When S substituting for As at the Au(001)/GaAs(001) interface (1.56×10¹⁴ per cm²) is calculated with DFT-r2SCAN (remark: a lone dopant may differ; an idealized interface; this method failed its lab check on Si and Ge), the shift of the electron barrier (doped less clean) is -0.31 eV.
When the GaN–P₀.₇Al₀.₃O₂.₂ interface is calculated with DFT-r2SCAN (remark: a learned potential made the glass), the insulator density is 2.059 g/cm³ and the insulator's optical permittivity is 2.005.
We ran r2SCAN+rVV10 on Fe (110) on top of ZnTiO₃ (0001) (ilmenite type) (remark: this method failed a lab check: a work of adhesion's change between two substrates) and found that its work of separation is 1.43 J/m², its work of adhesion (at most twice the metal's surface energy) is 1.43 J/m² and its contact angle is 120 degrees.
When the 4H-SiC–Zr₀.₆Si₀.₄O₂ interface is calculated with dielectric-dependent PBE0 (remark: a learned potential made the glass), the calculated insulator gap is 6.726 eV.
We ran r2SCAN+rVV10 with HSE06 band edges on the NiF₂ (100)/SrTiO₃ (110) interface and found that its valence offset (film less substrate) is -0.50 eV and its conduction offset (film less substrate) is 2.15 eV.
When crystalline Mo₃TaN₄ in contact with ZrO₂ is calculated with DFT-r2SCAN (remark: a learned potential made the glass; this method failed its lab check), the effective work function is 3.912 eV.
We ran r2SCAN+rVV10 on a film of Pt₂Si (112) on Ge₂Sb₂Te₅ (0001) and found that its shortest distance across is 2.77 Å and its interface dipole is 0.89 eV.
We ran r2SCAN with HSE06 band edges on BiGa in contact with SiO₂ (remark: a learned potential made the glass; doubtful) and found that its hole barrier is 5.026 eV.
When P-3m1 Ni2In3(0001) on Pnma MoO3(100) is calculated with r2SCAN+rVV10 (remark: this method failed a lab check: work of separation), the work of separation is 1.04 J/m².
We ran r2SCAN+rVV10 with HSE06 band edges on 1T-TaS₂/1L HfSe₂ (remark: this method failed a lab check: a barrier's change between two contacts, against spectra) and found that its electron barrier is 0.487 eV and its hole barrier is 0.649 eV.
When the β-AlGaO₃–β-Al₀.₇₅Ga₁.₂₅O₃ heterointerface, (2̄01) orientation, at the in-plane lattice constant of β-Al₀.₇₅Ga₁.₂₅O₃ is calculated with a dielectric-dependent hybrid + SOC (remark: this method failed a lab check: barrier for holes), the hole barrier from the first layer into the second is -0.067 eV.
We ran DFT-r2SCAN on NbAu2 on ZnO(0001) and found that its interface energy is -0.01 J/m².
We ran r2SCAN with HSE06 band edges on LaGe on top of ZnS (110) (remark: this method failed its lab check) and found that its electron barrier is 0.82 eV and its hole barrier is 2.54 eV.
We ran r2SCAN+rVV10 on Au (001) on top of Ti-ended Ti₅Si₃ (0001) (Mn5Si3 type) (remark: this method failed its lab check) and found that its work of separation is 3.70 J/m², its work of adhesion (at most twice the metal's surface energy) is 2.79 J/m² and its contact angle is 0 degrees.
We ran DFT-HSE06 on Cu₂O (cuprous oxide) (Pn3̄m) and found that its calculated band gap with spin-orbit coupling is 1.96 eV. Experimentally, it has a band gap of 2.17 eV.
We ran r2SCAN+rVV10 with HSE06 band edges on V (110) on top of LaScO₃ (001) (orthorhombic perovskite type) and found that its electron barrier is 1.13 eV.
When a film of TaN (101̄0) [P6̄m2] on Nb₅Se₄ (110) is calculated with r2SCAN+rVV10, the work of separation is 1.14 J/m², the shortest distance across is 2.22 Å and the contact potential is 1.82 eV.
When crystalline WAlN₂ in contact with HfO₂, with 2 O/nm² at the interface is calculated with DFT-r2SCAN (remark: a learned potential made the glass; this method failed its lab check), the effective work function is 3.941 eV.
We ran r2SCAN+rVV10 with HSE06 band edges on In (101) on top of Ta₂O₅ (110) (B-type pentoxide type) and found that its electron barrier is 1.32 eV.
When the Mg₀.₀₆₂₅Cd₀.₁₂₅Zn₀.₈₁₂₅O–Mg₀.₃₇₅Zn₀.₆₂₅O heterointerface, (0001) orientation, at the in-plane lattice constant of ZnO is calculated with HSE06 + SOC (remark: this method failed a lab check: barrier for holes), the hole barrier from the first layer into the second is 0.357 eV.
When the GaN–B₀.₆Ge₀.₄O₁.₇ interface is calculated with r2SCAN with hybrid band edges (remark: a learned potential made the glass), the hole barrier is 2.598 eV.
When Ir (111) on top of CaTiO₃ (001) (orthorhombic perovskite type) is calculated with r2SCAN+rVV10 (remark: this method failed a lab check: a work of adhesion's change between two substrates), the work of separation is 1.09 J/m², the work of adhesion (at most twice the metal's surface energy) is 1.09 J/m² and the contact angle is 129 degrees.
When Pnma PtSi(011) on P42/mnm GeO2(100) is calculated with r2SCAN+rVV10 with HSE06 band edges (remark: this method failed a lab check: a barrier's change between two metals on one substrate), the electron barrier is 0.31 eV and the hole barrier is 3.44 eV.
We ran r2SCAN+rVV10 on Pb(111) on TiN(110) (rock salt structure) and found that its work of separation is 1.65 J/m², its work of adhesion (at most twice the metal's surface energy) is 0.93 J/m², its contact angle is 0 degrees and its spacing is 2.44 Å.
We ran r2SCAN with HSE06 band edges on Ru on top of GaSb (100) (remark: this method failed a lab check: a barrier's change between two contacts on one III–V crystal; this method failed a lab check: a barrier's change between two nitrides or other such compounds on Si or Ge) and found that its electron barrier is 0.41 eV and its hole barrier is 0.12 eV.
We ran a dielectric-dependent hybrid + SOC on the Ba₀.₅Pb₀.₅Hf₀.₇₅Sn₀.₂₅O₃–Sr₀.₅Pb₀.₅SnO₃ heterointerface, (001) orientation, at the in-plane lattice constant of NdScO₃ (remark: this method failed a lab check: barrier for electrons) and found that its electron barrier from the first layer into the second is -0.724 eV.
When a film of Pt₂Ge₃ (100) on MgAl₂C₂ (101̄1) is calculated with r2SCAN+rVV10, the shortest distance across is 2.21 Å and the interface dipole is 1.16 eV.
We ran r2SCAN+rVV10 with HSE06 band edges on F-43m BeS(110) on Fd-3m Si(111) and found that its valence offset (film less substrate) is -2.15 eV and its conduction offset (film less substrate) is 0.81 eV.
When IrSn₂ on top of O-terminated diamond (110) is calculated with DFT-r2SCAN, the interface energy is 1.77 J/m².
We ran r2SCAN with HSE06 band edges on Hf₂Si on top of Si (111), with interfacial Au (remark: this method failed its lab check) and found that its electron barrier is 0.58 eV and its hole barrier is 0.54 eV.
When Fe (110) on top of HfN (001) (rock salt type) is calculated with r2SCAN+rVV10, the work of separation is 3.35 J/m², the work of adhesion (at most twice the metal's surface energy) is 3.35 J/m², the contact angle is 80 degrees and the spacing is 2.26 Å.
We ran HSE06 + SOC on the Zn₀.₁₂₅Cd₀.₈₇₅Se₀.₆₂₅Te₀.₃₇₅–MgTe heterointerface, (001) orientation, at the in-plane lattice constant of MgTe and found that its electron barrier from the first layer into the second is 1.515 eV, its hole barrier from the first layer into the second is 0.444 eV, its calculated first layer's gap is 1.044 eV and its calculated second layer's gap is 3.003 eV.